Simulation summary

Task: estimate the GGA-PBEsol result for Mg+Si co-substituted rocksalt AlN (cation-site fractions: 25% Mg, 25% Si) (stress-free, one quasi-random Al24Mg12Si12N48 cell) (remark: the same calculation in r2SCAN+rVV10 missed its lab check).
Answer: relative energy with respect to the wurtzite phase 238.4 meV per formula unit

Q: What does GGA-PBEsol give for zb-AlN:Sc with Sc on 33.3% of cation sites (stress-free, one quasi-random Al32Sc16N48 cell) (remark: not checked against measurements)?
A: The relative energy with respect to the wurtzite phase is 52.6 meV per formula unit.

Q: What does HSE06 on r2SCAN+rVV10 geometries give for Mg/Ti co-doped zinc-blende GaN (8.33% Mg and 8.33% Ti, as fractions of cation sites) (stress-free, one quasi-random Ga40Mg4Ti4N48 cell) (remark: not checked against measurements)?
A: The relative energy with respect to the wurtzite phase is 12.4 meV per formula unit.

Q: What does LDA give for rock salt AlN with Zn on 16.7% of the cation sites and Si on 16.7% of the cation sites (stress-free, one quasi-random Al32Zn8Si8N48 cell) (remark: the same calculation in r2SCAN+rVV10 missed its lab check)?
A: The relative energy with respect to the wurtzite phase is 379.6 meV per formula unit.

Q: What does r²SCAN give for Yb-substituted GaN in the layered hexagonal phase, kept flat, with Yb at 33.3% cation-site occupancy (stress-free, one quasi-random Ga32Yb16N48 cell) (remark: not checked against measurements)?
A: The relative energy with respect to the wurtzite phase is 247.9 meV per formula unit.

Q: What does HSE06 on r2SCAN+rVV10 geometries give for the rock-salt phase of AlN containing 8.33 at.% Zn (cation basis) and 8.33 at.% O (anion basis) (stress-free, one quasi-random Al44Zn4N44O4 cell) (remark: the same calculation in r2SCAN+rVV10 missed its lab check)?
A: The relative energy with respect to the wurtzite phase is 323.5 meV per formula unit.

Task: estimate the GGA-PBEsol result for zinc blende AlN with Zn on 2.08% of the cation sites and O on 2.08% of the anion sites (stress-free, one quasi-random Al47ZnN47O cell) (remark: not checked against measurements).
Answer: relative energy with respect to the wurtzite phase 42.9 meV per formula unit

Q: What does HSE06 on r2SCAN+rVV10 geometries give for Gd-substituted GaN in the layered hexagonal phase, kept flat, with Gd at 41.7% cation-site occupancy (stress-free, one quasi-random Ga28Gd20N48 cell) (remark: not checked against measurements)?
A: The relative energy with respect to the wurtzite phase is 200.0 meV per formula unit.

Q: What does HSE06 on r2SCAN+rVV10 geometries give for zinc blende ZnO with Li on 16.7% of the cation sites and B on 16.7% of the cation sites (stress-free, one quasi-random Zn32Li8B8O48 cell) (remark: not checked against measurements)?
A: The relative energy with respect to the wurtzite phase is 3.8 meV per formula unit.

Task: estimate the r2SCAN+rVV10 result for Ca+Ti co-substituted rocksalt AlN (cation-site fractions: 16.7% Ca, 16.7% Ti) (stress-free, one quasi-random Al32Ca8Ti8N48 cell) (remark: this method missed its lab check).
Answer: relative energy with respect to the wurtzite phase 239.5 meV per formula unit

Task: estimate the HSE06 on r2SCAN+rVV10 geometries result for Zn/Zr co-substituted GaN in the layered hexagonal phase, kept flat, with cation-site fractions of 8.33% and 8.33%, respectively (stress-free, one quasi-random Ga40Zn4Zr4N48 cell) (remark: not checked against measurements).
Answer: relative energy with respect to the wurtzite phase 361.2 meV per formula unit

Q: What does HSE06 on r2SCAN+rVV10 geometries give for vacancy-compensated Zn-substituted B1-Al0.75Sc0.25N (dopant cation fraction 12.5%, 4.17% of N sites empty) (stress-free, one quasi-random Al30Sc12Zn6N46 cell) (remark: the same calculation in r2SCAN+rVV10 missed its lab check)?
A: The relative energy with respect to the wurtzite phase is 125.0 meV per formula unit.

Q: What does GGA-PBEsol give for layered hexagonal (held flat) ZnO with Mg on 50% of the cation sites, with the dopants confined to every second basal plane (stress-free, Zn24Mg24O48 cell) (remark: not checked against measurements)?
A: The relative energy with respect to the wurtzite phase is 9.7 meV per formula unit.

Task: estimate the GGA-PBEsol result for NaCl-type AlN with Sc substituting 33.3% of the cations (stress-free, one quasi-random Al32Sc16N48 cell) (remark: the same calculation in r2SCAN+rVV10 missed its lab check).
Answer: relative energy with respect to the wurtzite phase 26.4 meV per formula unit

Q: What does r²SCAN give for rock salt AlN with Hf on 4.17% of the cation sites and C on 4.17% of the anion sites (stress-free, one quasi-random Al46Hf2C2N46 cell) (remark: the same calculation in r2SCAN+rVV10 missed its lab check)?
A: The relative energy with respect to the wurtzite phase is 343.5 meV per formula unit.

Task: estimate the LDA result for zinc blende Al0.75Sc0.25N doped with Zr on 12.5% of cation sites, charge-compensated by cation vacancies on 4.17% of cation sites (stress-free, one quasi-random Al28Sc12Zr6N48 cell) (remark: not checked against measurements).
Answer: relative energy with respect to the wurtzite phase 161.8 meV per formula unit

Task: estimate the r2SCAN+rVV10 result for h-BN-like AlN with 6.25% Ge and 2.08% compensating vacancies on the cation sublattice, constrained to be planar (stress-free, one quasi-random Al44Ge3N48 cell) (remark: not checked against measurements).
Answer: relative energy with respect to the wurtzite phase 223.3 meV per formula unit

Q: What does r²SCAN give for Li/Zr co-substituted GaN in the layered hexagonal phase, kept flat, with cation-site fractions of 2.08% and 4.17%, respectively (stress-free, one quasi-random Ga45Zr2LiN48 cell) (remark: not checked against measurements)?
A: The relative energy with respect to the wurtzite phase is 417.4 meV per formula unit.

Task: estimate the LDA result for Nd-substituted GaN in the layered hexagonal phase, kept flat, with Nd at 8.33% cation-site occupancy (stress-free, one quasi-random Ga44Nd4N48 cell) (remark: not checked against measurements).
Answer: relative energy with respect to the wurtzite phase 420.6 meV per formula unit

Task: estimate the LDA result for NaCl-type GaN with Er substituting 41.7% of the cations (stress-free, one quasi-random Ga28Er20N48 cell) (remark: the same calculation in r2SCAN+rVV10 missed its lab check).
Answer: relative energy with respect to the wurtzite phase 280.4 meV per formula unit

Task: estimate the r²SCAN result for layered hexagonal GaN held planar, containing substitutional oxygen on 12.5% of anion sites compensated by vacancies on 4.17% of cation sites (stress-free, Ga46N42O6 cell) (remark: not checked against measurements).
Answer: relative energy with respect to the wurtzite phase 436.3 meV per formula unit

Task: estimate the GGA-PBEsol result for zb-Al0.67Sc0.33N:Gd with Gd on 16.7% of cation sites (stress-free, one quasi-random Al24Sc16Gd8N48 cell) (remark: not checked against measurements).
Answer: relative energy with respect to the wurtzite phase 139.3 meV per formula unit

Task: estimate the LDA result for zb-GaN:Sc with Sc on 16.7% of cation sites (stress-free, one quasi-random Ga40Sc8N48 cell) (remark: not checked against measurements).
Answer: relative energy with respect to the wurtzite phase 39.6 meV per formula unit

Q: What does LDA give for layered hexagonal (held flat) AlN with Li on 4.17% of the cation sites and Ti on 8.33% of the cation sites (stress-free, one quasi-random Al42Ti4Li2N48 cell) (remark: not checked against measurements)?
A: The relative energy with respect to the wurtzite phase is 97.2 meV per formula unit.